Ca1 I3 K1 in Cmcm was studied in r2SCAN+rVV10, where its calculated bandgap energy equals 4.0 eV.
Fe1 Ir2 Pd1 in R$\bar{3}$m was studied in r2SCAN meta-GGA, where its calculated bandgap energy equals 0.0 eV.